Simulation summary

Ta2W3C5 [P-6m2]
functional: r2SCAN
cell length a: 2.959 Å
unit cell dimension c: 14.26 Å

Ni3AuInBi [P3m1]
functional: r2SCAN
cell length a: 4.444 Å
unit cell dimension c: 5.461 Å
calculated density: 12.39 g/cm³
average distance from each atom to its closest neighbor: 2.637 Å
minimum atomic pair distance r_min: 2.621 Å

TaZnAl2 [P4/mmm]
functional: r2SCAN
cell length a: 3.970 Å
unit cell dimension c: 3.868 Å

MoNi6Zn [P4/mmm]
functional: r2SCAN
cell length a: 3.570 Å
unit cell dimension c: 7.072 Å
calculated density: 9.458 g/cm³
average distance from each atom to its closest neighbor: 2.509 Å
average nearest-neighbor distance around Ni (CN = 12): 2.517 Å